{"compound": "TaMnB", "space_group": "Pmma", "method": "r²SCAN", "number of electrons in occupied 5d states per Ta atom": 3.9, "tantalum 5d band centre (filled states only, Fermi level at zero) [eV]": -3.23, "number of electrons in occupied 3d states per Mn atom": 5.9, "manganese 3d band centre (filled states only, Fermi level at zero) [eV]": -1.99, "number of electrons in occupied 2p states per B atom": 2.7, "boron 2p band centre (filled states only, Fermi level at zero) [eV]": -4.01}
{"compound": "BaSn2P2", "space_group": "R-3m", "method": "r2SCAN+rVV10", "N(E_F) with SOC [per eV per atom]": 0.014}
{"compound": "NiPS", "space_group": "Pca21", "method": "r²SCAN", "intraband plasma frequency [eV]": 1.40, "root mean square (RMS) electron velocity on the Fermi surface [×10⁵ m/s]": 1.93, "ρλ [×10⁻¹⁶ Ω m²]": 54.1, "lowest free-carrier plasma energy [eV]": 1.35, "largest principal plasma frequency [eV]": 1.49, "resistivity–mean free path product along the best axis [×10⁻¹⁶ Ω m²]": 50.7}
{"compound": "Ti6IrZn", "space_group": "Amm2", "method": "r²SCAN", "cell volume per atom [Å3/atom]": 16.1}